DFT results

We ran HSE06 on the Ag_Cd defect in Ag3BiCd2O6 (C2/m) and found that its (0/+) level relative to the valence band maximum is 0.17 eV and its (0/+) level's depth below the conduction band minimum is 0.59 eV.
We ran r2SCAN with HSE06 band edges on the H_i defect in CuAl3As2Se2 (P-4m2) and found that its (-/+) level relative to the valence band maximum is 0.87 eV and its (-/+) level's depth below the conduction band minimum is 1.16 eV.
When the F_O–V_La center in hexagonal La2O3 (P-3m1) is calculated with PBE0 (remark: the host may rearrange around F_O–v_La(+1); the host may rearrange around F_O–v_La(0); F_O–v_La can rearrange into a lower defect), the (0/+) level relative to the valence band maximum is 1.36 eV.
We ran r²SCAN on the C_O–Hf_In center in cubic In2O3 (remark: at or just beyond a band edge in HSE06) and found that its (-/0) level relative to the valence band maximum is 2.16 eV.
We ran HSE06 on the Mg_La defect in LaCuHf2N4 (Cmcm) (remark: further charges may be stable) and found that its (-/0) level relative to the valence band maximum is 0.15 eV and its (-/0) level's depth below the conduction band minimum is 0.86 eV.
When the S_i defect in HgBeS2 (I-42d) is calculated with HSE06, the (+/2+) level relative to the valence band maximum is 0.52 eV, the (+/2+) level's depth below the conduction band minimum is 1.98 eV, the (0/+) level relative to the valence band maximum is 0.86 eV and the (0/+) level's depth below the conduction band minimum is 1.63 eV.
We ran r2SCAN+rVV10 with HSE06 band edges on the Mg_i defect in Sr2MgSb2 (Cmc21) (remark: further charges may be stable) and found that its (+/2+) level relative to the valence band maximum is 1.28 eV, its (+/2+) level's depth below the conduction band minimum is 0.08 eV, its (0/+) level relative to the valence band maximum is 1.34 eV and its (0/+) level's depth below the conduction band minimum is 0.02 eV.
When N vacancy in C17H16N2 (P-1) (site 2i at 0.17 0.87 0.19) is calculated with HSE06, the (0/+) level relative to the valence band maximum is 0.36 eV, the (0/+) level's depth below the conduction band minimum is 3.22 eV, the (-/0) level relative to the valence band maximum is 3.14 eV and the (-/0) level's depth below the conduction band minimum is 0.44 eV.
When Cu on Ta's site in sulvanite-type Cu3TaS4 (P-43m) is calculated with HSE06, the (-/0) level relative to the valence band maximum is 0.79 eV, the (-/0) level's depth below the conduction band minimum is 2.13 eV, the (2-/-) level relative to the valence band maximum is 2.05 eV and the (2-/-) level's depth below the conduction band minimum is 0.87 eV.
When the H_i defect in CdSb-type ZnSb is calculated with r2SCAN with HSE06 band edges, the (-/+) level relative to the valence band maximum is 0.17 eV and the (-/+) level's depth below the conduction band minimum is 0.45 eV.
We ran r2SCAN with HSE06 band edges on the F_O defect in LiNbO3-type ZnTiO3 (remark: further charges may be stable) and found that its (0/+) level relative to the valence band maximum is 3.77 eV and its (0/+) level's depth below the conduction band minimum is 0.80 eV.
We ran HSE06 on the F_O defect in scheelite ZrGeO4 and found that its (-/+) level relative to the valence band maximum is 4.66 eV and its (-/+) level's depth below the conduction band minimum is 1.12 eV.
We ran r2SCAN with HSE06 band edges on interstitial Cu in Ag2O3 (Fdd2) and found that its (+/2+) level relative to the valence band maximum is 1.23 eV, its (+/2+) level's depth below the conduction band minimum is 0.52 eV, its (0/+) level relative to the valence band maximum is 1.48 eV and its (0/+) level's depth below the conduction band minimum is 0.28 eV.
We ran r2SCAN with HSE06 band edges on Li on Mg's site in Cu2MgSiS4 (Pmn21) and found that its (-/0) level relative to the valence band maximum is 0.21 eV and its (-/0) level's depth below the conduction band minimum is 2.85 eV.
When the H_i defect in Sr2GaGeN (P21/m) is calculated with r2SCAN with HSE06 band edges, the (-/+) level relative to the valence band maximum is 0.34 eV and the (-/+) level's depth below the conduction band minimum is 0.16 eV.
When the Ho_Zn defect in ordered Mg0.75Zn0.25O (Pm-3m) is calculated with HSE06 (remark: 4f levels left out), the (0/+) level relative to the valence band maximum is 4.17 eV and the (0/+) level's depth below the conduction band minimum is 0.03 eV.